Relaxed structures from a DFT study of vanadium (V, which isn't a vacancy) on Al's site in GaAl3P4 (P-43m)

They can include metastable forms and reference structures, such as a clean host or a free molecule. Learned potentials proposed many of the starting structures, and made any amorphous part.

A periodic cell (Al17Ga6P24V, charge +2), relaxed in r2SCAN:
48
Lattice="-5.4726 -5.4726 5.4726 -5.4726 5.4726 5.4726 -5.4726 0 -10.9453" pbc="T T T"
P -6.794 1.405 -6.872
Al -8.197 -2.685 -5.49
Ga -10.898 0.029 -5.511
Al -8.223 2.787 -5.456
Ga -5.401 -0.027 -5.444
P -9.634 -4.061 -4.067
P -12.271 -1.395 -4.073
P -6.833 -1.361 -4.109
P -9.567 1.374 -4.115
Al -8.188 0.019 -2.773
V -10.95 -2.727 -2.731
Al -13.706 0.019 -2.699
Al -2.737 -0.011 -2.738
Al -10.947 2.739 -2.737
Al -5.479 2.735 -2.713
P -9.622 -1.394 -1.398
P -4.101 -1.371 -1.373
P -12.327 1.378 -1.357
P -6.847 1.351 -1.365
P -9.571 4.084 -1.369
Al -8.188 -2.777 0.013
Ga -10.994 0.03 0.036
Ga -5.475 -0.017 -0.007
Ga -0.073 -0.025 -0.032
Al -8.195 2.724 0.007
P -9.579 -4.091 1.383
P -12.326 -1.357 1.389
P -6.849 -1.371 1.357
P -9.562 1.355 1.363
P -4.122 1.371 1.371
P -6.844 4.101 1.371
Al -5.468 -2.739 2.713
Al -8.211 -0.021 2.736
Al -2.745 -0.003 2.682
Al -10.928 2.731 2.731
Al -5.494 2.73 2.742
Al -13.675 -0.002 2.789
P -6.843 -4.091 4.089
P -9.57 -1.372 4.115
P -4.095 -1.359 4.086
P -12.299 1.372 4.102
P -6.859 1.353 4.111
P -4.118 4.11 4.109
Al -8.232 -2.777 5.46
Ga -10.945 -0.016 5.476
Al -8.226 2.724 5.465
P -9.573 1.35 6.837
P -6.848 4.086 6.839

A periodic cell (Al17Ga6P24V, atomic moments summing to 1.8 μB), relaxed in r2SCAN:
48
Lattice="-5.4726 -5.4726 5.4726 -5.4726 5.4726 5.4726 -5.4726 0 -10.9453" pbc="T T T"
P -6.858 1.351 -6.827
Al -8.207 -2.735 -5.478
Ga -5.469 -0.013 -5.466
Al -8.215 2.741 -5.466
P -9.569 -4.117 -4.112
P -6.848 -1.371 -4.1
P -9.579 1.369 -4.106
P -4.103 1.367 -4.104
V -10.951 -2.733 -2.733
Al -5.477 -2.737 -2.736
Al -8.203 0.012 -2.739
Al -2.74 0 -2.735
Al -10.945 2.736 -2.737
Al -5.472 2.734 -2.737
P -6.84 -4.105 -1.366
P -9.564 -1.356 -1.359
P -4.105 -1.374 -1.372
P -12.314 1.372 -1.369
P -6.838 1.372 -1.363
P -9.574 4.097 -1.368
Al -8.204 -2.74 0.006
Ga -10.949 0.006 0.007
Ga -5.471 -0.006 -0.001
Al -8.208 2.736 0.003
P -12.313 -1.369 1.372
P -6.841 -1.368 1.372
P -9.575 1.372 1.374
P -4.107 1.369 1.366
P -6.843 4.104 1.373
Al -5.475 -2.736 2.739
Al -13.678 -0.004 2.743
Al -8.209 -0.001 2.735
Al -2.742 -0.005 2.729
Al -5.475 2.735 2.734
P -6.843 -4.107 4.101
P -9.576 -1.368 4.097
P -4.104 -1.369 4.104
P -6.848 1.373 4.101
P -4.102 4.1 4.097
Al -8.215 -2.741 5.464
Ga -10.947 -0.007 5.471
Ga -5.473 0.004 5.464
Al -8.213 2.735 5.474
Ga -5.477 5.461 5.465
P -6.86 -1.356 6.832
P -9.585 1.371 6.838
P -6.844 4.098 6.841
Al -8.218 0.013 8.212

A periodic cell (Al17Ga6P24V, charge -2, atomic moments summing to 2.6 μB), relaxed in r2SCAN:
48
Lattice="-5.4726 -5.4726 5.4726 -5.4726 5.4726 5.4726 -5.4726 0 -10.9453" pbc="T T T"
P -6.837 -1.351 -9.574
Al -8.203 0.018 -8.184
P -9.56 -1.384 -6.835
P -6.875 1.355 -6.802
Al -8.2 -2.777 -5.471
Ga -5.513 0.006 -5.462
Al -8.219 2.698 -5.473
P -9.551 -4.104 -4.133
P -6.853 -1.396 -4.085
P -9.592 1.35 -4.093
P -4.102 1.366 -4.101
V -10.959 -2.732 -2.731
Al -5.48 -2.739 -2.724
Al -8.23 -0.026 -2.717
Al -2.74 0.004 -2.735
Al -10.947 2.725 -2.737
P -6.848 -4.101 -1.358
P -4.109 -1.364 -1.362
P -12.298 1.348 -1.381
P -6.845 1.38 -1.374
P -9.585 4.12 -1.37
P -9.538 -1.374 -1.328
Al -8.21 -2.717 0.013
Ga -16.378 0.009 -0.006
Ga -10.923 -0.028 -0.003
Ga -5.482 0.01 0.007
Al -8.219 2.75 -0.011
P -12.332 -1.381 1.365
P -6.83 -1.364 1.398
P -9.574 1.39 1.377
P -4.099 1.373 1.359
P -6.842 4.112 1.364
Al -10.956 -2.732 2.718
Al -13.695 0.02 2.713
Al -8.209 0.02 2.737
Al -5.47 2.738 2.725
Al -5.464 -2.733 2.756
P -6.846 -4.109 4.1
P -9.59 -1.363 4.076
P -6.846 1.394 4.094
P -4.095 4.081 4.087
Al -8.211 -2.717 5.458
Ga -10.941 0.008 5.463
Ga -5.491 -0.025 5.47
Al -8.202 2.751 5.483
P -6.876 -1.368 6.789
P -9.576 1.377 6.844
Al -8.189 -0.026 8.186

A periodic cell (Al17Ga6P24V, charge -1, atomic moments summing to 2.3 μB), relaxed in r2SCAN:
48
Lattice="-5.4726 -5.4726 5.4726 -5.4726 5.4726 5.4726 -5.4726 0 -10.9453" pbc="T T T"
P -6.94 1.331 -6.769
Al -8.178 -2.744 -5.493
Ga -5.482 -0.003 -5.474
Al -8.248 2.733 -5.451
P -9.503 -4.118 -4.162
P -12.313 -1.373 -4.083
P -6.841 -1.371 -4.097
P -9.599 1.36 -4.086
V -10.957 -2.844 -2.715
Al -5.474 -2.734 -2.736
Al -8.21 0.001 -2.727
Al -2.738 0.008 -2.736
Al -10.947 2.737 -2.736
P -6.84 -4.103 -1.367
P -9.564 -1.367 -1.394
P -4.104 -1.367 -1.369
P -12.295 1.359 -1.387
P -6.829 1.384 -1.376
P -9.567 4.114 -1.379
Al -8.213 -2.71 -0.019
Ga -16.407 0.004 0.003
Ga -10.917 -0.017 -0.021
Ga -5.476 0.006 0
Al -8.209 2.743 -0.009
P -9.564 -4.099 1.357
P -12.304 -1.378 1.355
P -6.844 -1.365 1.374
P -1.379 -1.358 1.378
P -9.571 1.383 1.371
P -4.109 1.372 1.367
P -6.845 4.11 1.367
Al -10.935 -2.731 2.722
Al -5.485 -2.736 2.749
Al -13.664 0.001 2.71
Al -8.209 0.014 2.735
Al -5.476 2.741 2.734
Al -2.766 -0.008 2.758
P -6.858 -4.098 4.115
P -9.574 -1.364 4.096
P -4.12 -1.384 4.118
P -6.849 1.385 4.098
P -4.109 4.105 4.095
Al -8.205 -2.708 5.493
Ga -10.942 0.005 5.469
Ga -5.501 -0.015 5.488
Al -8.21 2.744 5.481
P -9.586 1.381 6.848
Al -8.203 -0.006 8.194

A periodic cell (Al17Ga6P24V, charge +1, atomic moments summing to 1 μB), relaxed in r2SCAN:
48
Lattice="-5.4726 -5.4726 5.4726 -5.4726 5.4726 5.4726 -5.4726 0 -10.9453" pbc="T T T"
P -6.809 1.355 -6.861
Al -8.214 -2.711 -5.472
Ga -5.441 -0.021 -5.453
Al -8.207 2.762 -5.472
P -9.619 -4.113 -4.079
P -12.281 -1.353 -4.088
P -6.842 -1.372 -4.1
P -9.566 1.376 -4.115
Al -8.193 0.017 -2.759
V -10.95 -2.727 -2.732
Al -13.7 0.017 -2.714
Al -2.738 -0.001 -2.737
Al -10.947 2.739 -2.736
Al -5.471 2.734 -2.722
P -9.612 -1.353 -1.384
P -4.102 -1.372 -1.373
P -12.328 1.379 -1.357
P -6.843 1.362 -1.365
P -9.574 4.09 -1.364
Al -8.208 -2.757 0
Ga -10.975 0.025 0.029
Ga -5.472 -0.012 -0.007
Al -8.202 2.73 0.006
P -9.578 -4.099 1.375
P -12.317 -1.367 1.381
P -6.852 -1.369 1.358
P -9.57 1.367 1.373
P -4.112 1.368 1.367
P -6.845 4.102 1.373
Al -5.477 -2.739 2.722
Al -8.21 -0.009 2.736
Al -2.746 -0.01 2.703
Al -10.94 2.733 2.738
Al -5.481 2.733 2.735
Al -13.675 -0.009 2.769
P -6.844 -4.098 4.097
P -9.568 -1.37 4.113
P -4.104 -1.37 4.093
P -12.308 1.368 4.106
P -6.849 1.366 4.101
P -4.107 4.102 4.101
Ga -5.443 0.023 5.442
Al -8.213 -2.757 5.473
Ga -10.947 -0.012 5.477
Al -8.218 2.729 5.467
Ga -5.507 5.455 5.451
P -9.578 1.362 6.837
P -6.846 4.091 6.836

A periodic cell (Al35Ga12P48V, charge +2), relaxed in r2SCAN:
96
Lattice="5.4726 10.9453 5.4726 5.4726 5.4726 -10.9453 -5.4726 10.9453 -5.4726" pbc="T T T"
P 1.327 17.825 -15.016
Al 2.754 16.411 -13.637
P 4.102 12.307 -12.314
P 1.37 15.037 -12.314
P 4.091 23.249 -12.311
Al 2.75 13.681 -10.931
Ga 0.059 16.397 -10.91
Al 2.754 19.122 -10.93
P 1.379 12.304 -9.573
P 6.846 12.334 -9.568
P -1.366 15.055 -9.586
P 4.106 15.058 -9.575
P 1.374 17.798 -9.557
P 4.096 20.527 -9.586
P 4.167 9.537 -9.53
V 5.476 8.199 -8.208
Al 2.726 10.963 -8.166
Al 0.008 13.692 -8.197
Al 5.476 13.705 -8.206
Al 2.752 16.42 -8.193
Al 0.004 19.16 -8.187
Al 5.473 19.152 -8.21
Al 2.738 21.882 -8.202
Al 5.473 24.61 -8.209
P 4.15 6.882 -6.868
P 6.782 9.544 -6.884
P 1.357 9.583 -6.844
P -1.391 12.319 -6.837
P 4.103 12.337 -6.846
P 1.37 15.06 -6.836
P 6.844 15.06 -6.839
P 4.101 17.804 -6.835
P 1.371 20.527 -6.837
P 6.851 20.528 -6.831
P 4.1 23.264 -6.843
Al -2.739 8.21 -5.469
Al 2.72 8.259 -5.456
Ga -0.003 10.964 -5.464
Al -2.718 13.733 -5.486
Al 2.735 13.702 -5.461
Al 8.198 13.679 -5.484
Ga 0.006 16.436 -5.473
Ga 5.466 16.424 -5.48
Ga 10.886 16.398 -5.506
Al 8.191 19.123 -5.486
Al 2.731 19.161 -5.463
Ga 5.467 21.891 -5.473
Ga 5.419 10.984 -5.442
P 1.376 6.845 -4.122
P -1.38 9.591 -4.103
P 4.108 9.579 -4.09
P 1.376 12.321 -4.106
P 6.851 12.307 -4.107
P 9.578 15.04 -4.102
P -1.356 15.052 -4.099
P 4.112 15.062 -4.103
P 1.371 17.792 -4.092
P 6.831 17.802 -4.099
P 4.101 20.532 -4.103
Al 8.197 16.415 -2.78
Al 2.748 5.489 -2.743
Al 0.012 8.226 -2.735
Al 2.736 10.962 -2.726
Al 0.021 13.688 -2.734
Al 5.474 13.69 -2.742
Al 2.736 16.418 -2.732
Al -0.013 19.154 -2.741
Al 5.453 19.162 -2.734
Al 2.725 21.891 -2.742
P 1.369 4.108 -1.383
P 4.098 6.85 -1.367
P 1.373 9.587 -1.367
P -1.357 12.327 -1.374
P 4.114 12.323 -1.371
P 1.371 15.055 -1.365
P 6.86 15.068 -1.377
P 4.098 17.795 -1.37
P 1.36 20.53 -1.356
Ga 0.058 5.513 -0.029
Al 2.747 8.228 0
Ga 0.008 10.951 0.009
Ga 5.477 10.95 0
Al 2.743 13.687 -0.007
Al 8.209 13.682 -0.006
Ga 0.004 16.416 0
Ga 5.466 16.421 -0.012
P 4.105 9.59 1.373
P 1.374 12.329 1.364
P 6.846 12.322 1.368
P 4.105 15.058 1.362
P 1.372 17.79 1.368
Al 2.752 5.487 2.698
Al 2.724 10.948 2.725
Al 5.474 13.689 2.713
Al 2.735 16.412 2.728
P 4.1 12.331 4.085

A periodic cell (Al35Ga12P48V, atomic moments summing to 1.8 μB), relaxed in r2SCAN:
96
Lattice="5.4726 10.9453 5.4726 5.4726 5.4726 -10.9453 -5.4726 10.9453 -5.4726" pbc="T T T"
Al 0.002 13.683 -13.681
P 1.368 15.052 -12.311
P 4.098 17.79 -12.317
Al 2.734 8.213 -10.945
Ga 0.003 10.946 -10.946
Al -2.734 13.681 -10.946
Al 2.734 13.68 -10.945
Ga -0.001 16.416 -10.937
Al 2.738 19.158 -10.943
P 4.108 9.578 -9.58
P 1.373 12.313 -9.571
P -1.371 15.047 -9.571
P 4.103 15.049 -9.579
P 1.372 17.789 -9.575
P 4.105 20.521 -9.575
Al 0.003 8.209 -8.21
V 5.475 8.194 -8.206
Al -2.735 10.943 -8.209
Al 2.737 10.94 -8.209
Al 0.002 13.682 -8.21
Al 5.472 13.683 -8.209
Al 2.736 16.415 -8.21
Al 5.473 19.154 -8.21
Al 2.736 21.887 -8.21
P 4.091 6.834 -6.831
P 1.366 9.578 -6.841
P 6.841 9.584 -6.835
P -1.37 12.319 -6.848
P 4.099 12.317 -6.847
P 1.37 15.049 -6.842
P 6.842 15.049 -6.841
P 4.101 17.788 -6.847
P 9.571 17.792 -6.844
P 1.369 20.52 -6.842
P 6.84 20.52 -6.844
P 4.103 23.261 -6.846
Ga 0 5.476 -5.474
Al -2.736 8.209 -5.47
Al 2.73 8.21 -5.468
Ga -0.002 10.948 -5.474
Ga 5.469 10.952 -5.469
Al -2.733 13.686 -5.477
Al 2.737 13.681 -5.472
Al 8.211 13.68 -5.473
Ga 0.001 16.419 -5.475
Ga 5.472 16.42 -5.473
Al 2.738 19.154 -5.473
P 1.365 6.845 -4.098
P -1.364 9.575 -4.105
P 4.103 9.576 -4.105
P -4.093 12.306 -4.115
P 1.371 12.315 -4.103
P 6.843 12.318 -4.1
P -1.366 15.05 -4.106
P 9.577 15.05 -4.105
P 4.103 15.05 -4.105
P 1.373 17.787 -4.104
P 6.845 17.787 -4.103
P 4.105 20.523 -4.104
Al 0.001 2.735 -2.737
Al 2.733 5.471 -2.737
Al 0 8.212 -2.733
Al 5.472 8.208 -2.737
Al -2.733 10.939 -2.737
Al 2.736 10.941 -2.737
Al 0 13.68 -2.736
Al 5.468 13.681 -2.737
Al -2.735 16.414 -2.738
Al 2.737 16.416 -2.735
Al 8.205 16.41 -2.736
Al 0.002 19.153 -2.74
P 1.366 4.105 -1.371
P -1.372 6.844 -1.372
P 4.099 6.843 -1.373
P 1.369 9.578 -1.367
P 4.098 12.316 -1.371
P 1.368 15.049 -1.369
P 6.837 15.043 -1.369
P -1.371 17.789 -1.376
P 4.101 17.792 -1.372
P 1.369 20.518 -1.372
Ga 0.003 5.479 -0.002
Al 2.735 8.208 0
Ga -0.001 10.949 -0.001
Ga 5.473 10.946 -0.001
Al 2.736 13.681 0.001
Ga -0.002 16.419 -0.001
P 1.372 6.844 1.373
P 4.104 9.576 1.367
P 1.371 12.314 1.371
P 6.844 12.315 1.369
P 4.105 15.049 1.367
P 1.37 17.786 1.371
Al 2.738 10.942 2.736
Al 2.737 16.413 2.737
Ga 5.47 10.943 5.466

A periodic cell (Al35Ga12P48V, charge -1, atomic moments summing to 2.3 μB), relaxed in r2SCAN:
96
Lattice="5.4726 10.9453 5.4726 5.4726 5.4726 -10.9453 -5.4726 10.9453 -5.4726" pbc="T T T"
Al 2.733 10.944 -13.677
Al -0.001 13.694 -13.681
Al 2.735 21.876 -13.675
P 4.091 12.324 -12.319
P 1.368 15.064 -12.317
Al 2.73 13.686 -10.953
Al 2.729 19.179 -10.96
Al 2.753 8.231 -10.926
Ga 0.007 10.949 -10.947
Ga 5.448 10.93 -10.937
Ga -0.026 16.416 -10.942
Ga 5.468 21.897 -10.948
P 4.125 9.563 -9.566
P 1.38 12.316 -9.579
P -1.373 15.035 -9.563
P 4.106 15.048 -9.58
P 1.369 17.789 -9.586
P 6.843 17.786 -9.57
P 4.107 20.523 -9.575
P 6.84 23.263 -9.572
V 5.451 8.105 -8.162
Al -2.728 10.944 -8.212
Al 2.754 10.917 -8.233
Al 0.012 13.673 -8.221
Al 5.474 13.668 -8.213
Al 2.732 16.417 -8.222
Al 5.475 19.16 -8.209
Al 2.736 21.891 -8.213
P 6.857 9.58 -6.861
P -1.349 12.315 -6.866
P 1.373 15.047 -6.85
P 4.1 17.787 -6.853
P 3.992 6.787 -6.773
P 1.366 9.576 -6.847
P 4.103 12.303 -6.85
P 6.838 15.047 -6.845
P 9.574 17.786 -6.836
P 1.365 20.522 -6.846
P 6.842 20.518 -6.842
P 4.103 23.263 -6.846
Ga -0.001 5.472 -5.464
Al -2.735 8.207 -5.471
Al 2.704 8.2 -5.455
Ga 0 10.942 -5.482
Ga 5.5 10.924 -5.491
Ga -5.444 10.954 -5.465
Al -2.718 13.674 -5.489
Al 2.74 13.669 -5.486
Al 8.215 13.685 -5.471
Ga 0.003 16.414 -5.477
Ga 5.472 16.42 -5.473
Al 2.739 19.154 -5.479
P 1.351 6.837 -4.073
P -1.359 9.568 -4.109
P 4.1 9.575 -4.113
P -4.043 12.317 -4.147
P 1.371 12.314 -4.105
P 6.843 12.32 -4.101
P 4.099 15.042 -4.11
P -1.362 15.05 -4.113
P 9.575 15.058 -4.106
P 1.374 17.788 -4.109
P 6.843 17.785 -4.107
P 4.107 20.519 -4.11
Al -2.733 10.949 -2.763
Al 0 2.734 -2.725
Al 2.73 5.461 -2.73
Al -0.014 8.203 -2.728
Al 5.469 8.208 -2.749
Al 2.732 10.929 -2.744
Al -0.005 13.679 -2.742
Al 5.461 13.668 -2.737
Al 2.736 16.411 -2.739
Al 8.182 16.398 -2.724
Al 5.477 19.149 -2.738
Al 0.01 19.155 -2.738
P 1.368 4.102 -1.364
P 4.103 6.843 -1.375
P 1.364 9.571 -1.368
P -1.374 12.316 -1.373
P 4.086 12.309 -1.375
P 1.366 15.047 -1.371
P 6.816 15.025 -1.363
P -1.365 17.8 -1.379
P 4.099 17.785 -1.373
P 1.379 20.518 -1.379
Al 2.731 8.2 0.001
Ga -0.002 10.95 -0.004
Ga 5.467 10.946 -0.002
Al 2.732 13.68 0.003
Al 8.207 13.678 0.003
P 1.371 6.834 1.365
P 4.104 9.572 1.367
P 6.838 12.312 1.37
P 4.1 15.044 1.373
Al 2.743 10.943 2.743

A periodic cell (Al35Ga12P48V, charge +1, atomic moments summing to 1 μB), relaxed in r2SCAN:
96
Lattice="5.4726 10.9453 5.4726 5.4726 5.4726 -10.9453 -5.4726 10.9453 -5.4726" pbc="T T T"
P 1.336 17.783 -15.033
Al 2.749 16.41 -13.657
P 1.371 15.041 -12.313
P 4.094 23.257 -12.315
Ga -0.002 10.946 -10.946
Al 2.747 13.682 -10.938
Ga 0.032 16.401 -10.919
Al 2.737 19.141 -10.945
P 1.376 12.308 -9.574
P -1.366 15.046 -9.576
P 4.105 15.056 -9.576
P 1.374 17.795 -9.566
P 4.094 20.525 -9.586
P 4.157 9.578 -9.548
V 5.478 8.197 -8.204
Al 2.731 10.954 -8.184
Al 0.003 13.683 -8.197
Al 5.475 13.695 -8.208
Al 2.745 16.42 -8.199
Al 0.002 19.158 -8.199
Al 5.474 19.155 -8.209
Al 2.735 21.887 -8.206
Al 5.473 24.618 -8.209
P 4.14 6.838 -6.853
P 6.795 9.589 -6.864
P 1.363 9.578 -6.843
P -1.388 12.317 -6.835
P 4.1 12.331 -6.844
P 1.368 15.056 -6.838
P 6.843 15.057 -6.84
P 4.102 17.8 -6.839
P 1.369 20.526 -6.84
P 6.853 20.525 -6.832
P 4.1 23.262 -6.844
Al 2.737 2.735 -5.474
Al -2.738 8.209 -5.472
Al 2.736 8.236 -5.47
Ga -0.003 10.953 -5.468
Ga 5.442 10.972 -5.451
Al -2.733 13.71 -5.472
Al 2.734 13.694 -5.466
Al 8.201 13.68 -5.478
Ga 0.002 16.427 -5.474
Ga 5.47 16.424 -5.477
Ga 10.914 16.403 -5.495
Al 8.21 19.14 -5.47
Al 2.733 19.159 -5.468
P 1.379 6.846 -4.117
P -1.374 9.582 -4.105
P 4.104 9.579 -4.096
P 1.372 12.318 -4.105
P 6.845 12.316 -4.101
P 9.576 15.042 -4.105
P -1.363 15.051 -4.102
P 4.108 15.058 -4.104
P 1.37 17.789 -4.1
P 6.839 17.798 -4.1
P 4.103 20.528 -4.103
Al 8.2 16.412 -2.76
Al 2.746 5.479 -2.741
Al 0.009 8.22 -2.738
Al 2.735 10.953 -2.731
Al 0.012 13.686 -2.736
Al 5.472 13.688 -2.738
Al 2.736 16.418 -2.735
Al -0.008 19.152 -2.742
Al 5.462 19.159 -2.735
Al 2.728 21.887 -2.737
P 1.372 4.106 -1.378
P -1.368 6.842 -1.374
P 4.099 6.848 -1.37
P 1.369 9.585 -1.369
P -1.366 12.325 -1.373
P 4.107 12.321 -1.371
P 1.369 15.054 -1.368
P 6.85 15.057 -1.372
P 4.1 17.792 -1.371
P 1.361 20.519 -1.367
Ga 0.033 5.498 -0.02
Al 2.742 8.222 -0.002
Ga 5.474 10.95 0
Ga 0.003 10.951 0.005
Al 2.74 13.686 -0.003
Ga 0 16.419 -0.002
Ga 5.472 16.421 -0.006
P 1.374 6.856 1.371
P 4.104 9.585 1.369
P 1.372 12.324 1.367
P 6.845 12.318 1.37
P 4.107 15.055 1.365
P 1.371 17.788 1.368
Al 2.745 5.482 2.713
Al 2.729 10.948 2.73
Al 5.474 13.686 2.724
Al 2.738 16.415 2.732
P 4.099 12.326 4.093

A periodic cell (Al17Ga6P24V, charge +2), relaxed in HSE06:
48
Lattice="-5.4726 -5.4726 5.4726 -5.4726 5.4726 5.4726 -5.4726 0 -10.9453" pbc="T T T"
P -6.782 1.418 -6.887
P -9.585 4.109 -6.829
Al -8.206 -2.688 -5.488
Ga -10.891 0.028 -5.506
Al -8.214 2.786 -5.457
Ga -5.4 -0.018 -5.446
P -9.648 -4.048 -4.051
P -12.258 -1.406 -4.061
P -6.837 -1.363 -4.117
P -9.562 1.378 -4.112
Al -8.191 0.014 -2.779
V -10.95 -2.724 -2.73
Al -13.702 0.014 -2.696
Al -2.737 -0.008 -2.736
Al -10.946 2.74 -2.737
Al -5.48 2.73 -2.707
P -9.634 -1.403 -1.41
P -4.094 -1.38 -1.374
P -6.859 1.348 -1.364
P -12.332 1.383 -1.362
P -9.572 4.091 -1.373
Al -8.189 -2.779 0.005
Ga -11.003 0.03 0.032
Ga -5.47 -0.017 -0.015
Ga -0.074 -0.019 -0.029
Al -8.205 2.724 0.005
P -6.849 -1.373 1.349
P -9.575 -4.086 1.384
P -12.324 -1.359 1.395
P -9.564 1.346 1.363
P -4.126 1.372 1.375
P -6.852 4.095 1.373
Al -5.468 -2.741 2.707
Al -8.21 -0.027 2.736
Al -2.744 0.003 2.684
Al -10.926 2.733 2.724
Al -5.495 2.734 2.747
Al -13.677 0.005 2.788
P -6.844 -4.084 4.09
P -9.571 -1.374 4.12
P -4.096 -1.362 4.083
P -6.855 1.346 4.11
P -12.294 1.373 4.098
Al -8.231 -2.778 5.467
Ga -10.949 -0.017 5.484
Al -8.215 2.723 5.468
P -9.564 1.349 6.837
P -6.847 4.091 6.845

A periodic cell (Al17Ga6P24V, charge +1, net moment 1 μB), relaxed in HSE06:
48
Lattice="-5.4726 -5.4726 5.4726 -5.4726 5.4726 5.4726 -5.4726 0 -10.9453" pbc="T T T"
P -6.809 1.355 -6.861
Al -8.214 -2.711 -5.472
Ga -5.441 -0.021 -5.453
Al -8.207 2.762 -5.472
P -9.619 -4.113 -4.079
P -12.281 -1.353 -4.088
P -6.842 -1.372 -4.1
P -9.566 1.376 -4.115
Al -8.193 0.017 -2.759
V -10.95 -2.727 -2.732
Al -13.7 0.017 -2.714
Al -2.738 -0.001 -2.737
Al -10.947 2.739 -2.736
Al -5.471 2.734 -2.722
P -9.612 -1.353 -1.384
P -4.102 -1.372 -1.373
P -12.328 1.379 -1.357
P -6.843 1.362 -1.365
P -9.574 4.09 -1.364
Al -8.208 -2.757 0
Ga -10.975 0.025 0.029
Ga -5.472 -0.012 -0.007
Al -8.202 2.73 0.006
P -9.578 -4.099 1.375
P -12.317 -1.367 1.381
P -6.852 -1.369 1.358
P -9.57 1.367 1.373
P -4.112 1.368 1.367
P -6.845 4.102 1.373
Al -5.477 -2.739 2.722
Al -8.21 -0.009 2.736
Al -2.746 -0.01 2.703
Al -10.94 2.733 2.738
Al -5.481 2.733 2.735
Al -13.675 -0.009 2.769
P -6.844 -4.098 4.097
P -9.568 -1.37 4.113
P -4.104 -1.37 4.093
P -12.308 1.368 4.106
P -6.849 1.366 4.101
P -4.107 4.102 4.101
Ga -5.443 0.023 5.442
Al -8.213 -2.757 5.473
Ga -10.947 -0.012 5.477
Al -8.218 2.729 5.467
Ga -5.507 5.455 5.451
P -9.578 1.362 6.837
P -6.846 4.091 6.836

A periodic cell (Al17Ga6P24V, net moment 2 μB), relaxed in HSE06:
48
Lattice="-5.4726 -5.4726 5.4726 -5.4726 5.4726 5.4726 -5.4726 0 -10.9453" pbc="T T T"
P -6.858 1.351 -6.827
Al -8.207 -2.735 -5.478
Ga -5.469 -0.013 -5.466
Al -8.215 2.741 -5.466
P -9.569 -4.117 -4.112
P -6.848 -1.371 -4.1
P -9.579 1.369 -4.106
P -4.103 1.367 -4.104
V -10.951 -2.733 -2.733
Al -5.477 -2.737 -2.736
Al -8.203 0.012 -2.739
Al -2.74 0 -2.735
Al -10.945 2.736 -2.737
Al -5.472 2.734 -2.737
P -6.84 -4.105 -1.366
P -9.564 -1.356 -1.359
P -4.105 -1.374 -1.372
P -12.314 1.372 -1.369
P -6.838 1.372 -1.363
P -9.574 4.097 -1.368
Al -8.204 -2.74 0.006
Ga -10.949 0.006 0.007
Ga -5.471 -0.006 -0.001
Al -8.208 2.736 0.003
P -12.313 -1.369 1.372
P -6.841 -1.368 1.372
P -9.575 1.372 1.374
P -4.107 1.369 1.366
P -6.843 4.104 1.373
Al -5.475 -2.736 2.739
Al -13.678 -0.004 2.743
Al -8.209 -0.001 2.735
Al -2.742 -0.005 2.729
Al -5.475 2.735 2.734
P -6.843 -4.107 4.101
P -9.576 -1.368 4.097
P -4.104 -1.369 4.104
P -6.848 1.373 4.101
P -4.102 4.1 4.097
Al -8.215 -2.741 5.464
Ga -10.947 -0.007 5.471
Ga -5.473 0.004 5.464
Al -8.213 2.735 5.474
Ga -5.477 5.461 5.465
P -6.86 -1.356 6.832
P -9.585 1.371 6.838
P -6.844 4.098 6.841
Al -8.218 0.013 8.212

A periodic cell (Al17Ga6P24V, charge -1, net moment 3 μB), relaxed in HSE06:
48
Lattice="-5.4726 -5.4726 5.4726 -5.4726 5.4726 5.4726 -5.4726 0 -10.9453" pbc="T T T"
P -6.843 -1.348 -9.571
P -6.943 1.321 -6.767
Al -8.19 -2.744 -5.487
Ga -5.499 -0.005 -5.462
Al -8.235 2.73 -5.454
Ga -10.963 -0.016 -5.447
P -9.499 -4.126 -4.159
P -6.84 -1.388 -4.083
P -9.593 1.378 -4.084
V -10.961 -2.836 -2.717
Al -8.216 -0.001 -2.728
Al -2.739 0.005 -2.739
Al -10.951 2.741 -2.736
P -6.847 -4.104 -1.366
P -9.551 -1.364 -1.379
P -4.104 -1.363 -1.364
P -12.304 1.375 -1.385
P -6.84 1.388 -1.38
P -9.579 4.124 -1.379
Al -8.207 -2.705 -0.008
Ga -16.39 0.005 -0.006
Ga -10.922 -0.016 -0.032
Ga -5.481 0.014 -0.001
Al -8.217 2.749 -0.012
P -9.565 -4.103 1.357
P -12.294 -1.383 1.357
P -6.838 -1.359 1.384
P -9.58 1.38 1.363
P -4.102 1.37 1.366
P -6.841 4.109 1.362
Al -10.933 -2.737 2.723
Al -5.488 -2.745 2.749
Al -13.661 -0.004 2.705
Al -8.209 0.023 2.736
Al -10.943 2.731 2.747
Al -5.475 2.734 2.728
Al -2.766 -0.012 2.762
P -6.859 -4.108 4.114
P -9.577 -1.359 4.089
P -4.127 -1.391 4.111
P -6.837 1.379 4.107
P -4.106 4.091 4.087
Al -8.209 -2.707 5.48
Ga -10.939 0.012 5.469
Al -8.203 2.747 5.481
P -6.857 -1.366 6.844
P -9.578 1.383 6.85
Al -8.199 -0.006 8.196
